With r2SCAN+rVV10, we obtain for La<sub>2</sub>Te (#139) an energy width of the hyperbolic regime of 0.00 eV, a C*<sub>ab</sub> of 19, a CIELAB lightness of 79, an a* value of -3, a CIELAB b* of 19 and a lowest plasma energy ħω_p over all polarisations of 2.14 eV. Calculations on CuHg2GaTe4 (I-42m) with Boltzmann equation in r2SCAN+rVV10 (remark: without scattering by electrons) yield a lattice thermal conductivity anisotropy ratio κ<sub>max</sub>/κ<sub>min</sub> at 300 K (BTE, r2SCAN) of 1.66, a κ<sub>lat</sub> along the lowest-conductivity axis (T = 300 K, BTE, r²SCAN) of 0.94 W/(m·K) and an average κ<sub>L</sub> at 300 K (BTE, r2SCAN) of 1.35 W/(m·K). With r2SCAN, we obtain for the (110) surface of Hf3InN (Pm-3m) a surface energy γ of 1.70 J m⁻². With Boltzmann equation in PET-OMat, on a structure that the potential relaxed and DFT didn't, we obtain for TiV<sub>2</sub>O<sub>4</sub> (#227) (temperature: 300) (remark: without scattering by spins) an average lattice thermal conductivity at 300 K from the Boltzmann transport equation with a machine-learned potential of 26.50 W/(m·K), a MLIP-BTE lattice thermal conductivity κ<sub>L</sub> in the best-conducting direction at 300 K of 26.50 W/(m·K), a LTC in the most thermally resistive direction at 300 K from the phonon Boltzmann equation with MLIP force constants of 26.50 W/(m·K), a MLIP-based Boltzmann-transport lattice thermal conductivity anisotropy (highest/lowest direction) at 300 K of 1.00, a directionally averaged lattice thermal conductivity κ<sub>L</sub> of the isotopically pure crystal at 300 K from the phonon BTE with an ML potential of 26.64 W/(m·K) and a phonon thermal conductivity along a at 300 K from the BTE with MLIP force constants of 26.50 W/(m·K). With ensemble Monte Carlo (on r2SCAN's valleys corrected by HSE06, with an input set by hand), we obtain for Ca<sub>2</sub>CdSe<sub>3</sub> (#9) (bands: hse06, direction: fastest, kelvin: 300, field: 100, length: 50, alpha: 1.8) (remark: with an input chosen by hand) a transient electron drift velocity averaged over the initial 50 nm at 100 kV/cm of 0.962 10⁷ cm/s and a Monte Carlo electron mobility along the field of 140 cm²/Vs. Calculations on Hf<sub>2</sub>Al<sub>4</sub>C<sub>5</sub> (#166) with r2SCAN yield a theoretical density of 6.73 g/cm^3, a decomposition energy (negative if stable) of 19 meV atom⁻¹, an E<sub>coh</sub> of 6.47 eV/atom and a density of states at the Fermi level of 0.16 per eV per atom. With r2SCAN+rVV10, we obtain for 2H-indium(III) arsenide a magnetic moment per atom of 0.00 μB per atom. Calculations on pyrochlore yttrium dititanate with HSE06 yield a computed minimum direct band gap of 4.56 eV, a theoretical density of 5.02 g/cm^3 and a decomposition energy (negative if stable) of -5 meV atom⁻¹. In the lab, it shows a density of 5030 kg/m³. With r2SCAN with the coupling to phonons, we obtain for Zr<sub>3</sub>AlO (#63) a Sommerfeld constant from r2SCAN with any spin-orbit coupling correction included of 7.92 mJ/(mol K²). With r2SCAN, we obtain for ZrTe<sub>4</sub> (#124) (remark: without scattering by electrons; metallic, and in good metals electrons carry most of the heat; the lattice part leaves out scattering by electrons, so may be too high) an electron thermal conductivity k<sub>e</sub> at 300 K (WF law) of 8.10 W/(m·K), an aa component of the lattice thermal conductivity tensor at 300 K (BTE with r2SCAN force constants) of 3.29 W/(m·K), a phonon thermal conductivity along b at 300 K from r²SCAN Boltzmann transport calculations of 3.29 W/(m·K), a lattice thermal conductivity along [001] at 300 K obtained by solving the BTE with r2SCAN force constants of 5.32 W/(m·K), an isotope-pure κ<sub>ph</sub> at T = 300 K, averaged over directions (BTE, r2SCAN) of 4.03 W/(m·K) and a r2SCAN-BTE phonon thermal conductivity at 300 K, maximised over all directions of 5.32 W/(m·K). With r2SCAN, we obtain for zinc-blende thallium phosphide (remark: without scattering by electrons; metallic, and in good metals electrons carry most of the heat; the lattice part leaves out scattering by electrons, so may be too high) an aa component of the lattice thermal conductivity tensor at 300 K (BTE with r2SCAN force constants) of 21.59 W/(m·K), a phonon thermal conductivity along b at 300 K from r²SCAN Boltzmann transport calculations of 21.59 W/(m·K), a lattice thermal conductivity along [001] at 300 K obtained by solving the BTE with r2SCAN force constants of 21.59 W/(m·K), an isotope-pure κ<sub>ph</sub> at T = 300 K, averaged over directions (BTE, r2SCAN) of 21.78 W/(m·K) and a r2SCAN-BTE phonon thermal conductivity at 300 K, maximised over all directions of 21.59 W/(m·K). With r2SCAN, for the best-conducting or the mean polarisation, we obtain for Sc<sub>7</sub>Al<sub>3</sub> (#65) (wavelength: 800, thickness: 10) (remark: above a zero of ε1 at 0.76 eV that is too damped to count) a lowest plasmon energy for the most conductive or the average polarisation of 13.64 eV. Calculations on Ca<sub>2</sub>Zn<sub>5</sub>Ge (#63) with r2SCAN yield a mean atomic volume of 19.2 Å³ per atom. Calculations on MgCdSe<sub>2</sub> (#115) (temperature: 300) with r2SCAN yield a lattice thermal conductivity along [001] at 300 K obtained by solving the BTE with r2SCAN force constants of 6.66 W/(m·K). With HSE06, we obtain for neodymium disulfide (#14) (remark: 4f levels left out) a computed band gap of 1.04 eV. Calculations on TlAs<sub>3</sub>O<sub>8</sub> (#147) with HSE06 (remark: without LO-TO splitting) yield a highest Γ-point phonon frequency of 983 1/cm. Calculations on Sc2Nb3Si3 (Amm2) with r2SCAN yield a magnetic moment per atom of 0.00 μB per atom. Calculations on Mg<sub>4</sub>TeS<sub>3</sub> (#160) with Boltzmann equation in r2SCAN+rVV10 yield a coherence fraction κ<sub>C</sub>/(κ<sub>P</sub> + κ<sub>C</sub>) at 300 K from r2SCAN BTE calculations of 1.45 %, a lattice thermal conductivity anisotropy ratio κ<sub>max</sub>/κ<sub>min</sub> at 300 K (BTE, r2SCAN) of 2.86, a κ<sub>lat</sub> along the lowest-conductivity axis (T = 300 K, BTE, r²SCAN) of 5.23 W/(m·K), a r2SCAN BTE mode-averaged phonon linewidth normalized by frequency at 300 K of 0.78 % and a r²SCAN+rVV10 κ<sub>l</sub>,avg at T = 300 K of 11.7 W/(m·K). With r2SCAN+rVV10, we obtain for Ti<sub>4</sub>CoSb<sub>2</sub> (#140) a theoretical density of 6.44 g/cm^3, a decomposition energy (negative if stable) of 55 meV atom⁻¹, an E<sub>coh</sub> of 4.83 eV/atom and a density of states at the Fermi level of 0.45 per eV per atom. With r2SCAN, we obtain for TmCoGe (#62) an enthalpy of formation of -0.68 eV/atom. Calculations on lanthanum yttrium oxide (#161) with r2SCAN, of the electrons alone, at long wavelengths yield an optical anisotropy Δn of 0.056 and an index of refraction (n) of 2.032. With Boltzmann equation in r2SCAN+U, we obtain for Cu<sub>5</sub>V<sub>2</sub>O<sub>10</sub> (#2) (remark: without scattering by spins) a r2SCAN+U Boltzmann-transport phonon thermal conductivity anisotropy factor (highest/lowest direction) at T = 300 K of 2.00, a lattice thermal conductivity along the least conductive direction at 300 K (BTE, r2SCAN+U) of 1.52 W/(m·K), a κ<sub>l</sub>,avg (300 K, phonon BTE, r2SCAN+U) of 2.15 W/(m·K) and an average lattice thermal conductivity at 300 K for a grain size of 50 nm (r2SCAN+U) of 1.7 W/(m·K). Calculations on Ti<sub>3</sub>Co<sub>4</sub>Cu (#166) with revTPSS yield a mean atomic volume of 12.2 Å³ per atom. With r2SCAN+rVV10, we obtain for La<sub>4</sub>Te<sub>7</sub> (#117) (temperature: 300) (remark: without scattering by electrons; metallic, and in good metals electrons carry most of the heat; the lattice part leaves out scattering by electrons, so may be too high) a r2SCAN-BTE phonon thermal conductivity at 300 K, maximised over all directions of 2.16 W/(m·K), an isotope-pure κ<sub>ph</sub> at T = 300 K, averaged over directions (BTE, r2SCAN) of 2.14 W/(m·K), an aa component of the lattice thermal conductivity tensor at 300 K (BTE with r2SCAN force constants) of 2.16 W/(m·K), a phonon thermal conductivity along b at 300 K from r²SCAN Boltzmann transport calculations of 2.16 W/(m·K) and a lattice thermal conductivity along [001] at 300 K obtained by solving the BTE with r2SCAN force constants of 2.03 W/(m·K).